{"formula": "B4HMn4", "sg": "Pmm2, orthorhombic", "xc": "r2SCAN, harmonic", "frequency of the lowest-lying optic mode at the Brillouin-zone centre (r²SCAN, imaginary taken as negative) [cm-1]": 182, "r2SCAN frequency of the highest-lying Γ phonon before the LO-TO correction [cm-1]": 1211, "ω_min at cell-doubling q-points (r2SCAN, negative if imaginary) [cm-1]": 105, "phonon ω_min (r2SCAN, negative if imaginary, else 0) [cm-1]": 0, "maximum phonon frequency (r2SCAN) [cm-1]": 1247, "avg. phonon freq. (DFT, r2SCAN) [cm-1]": 499}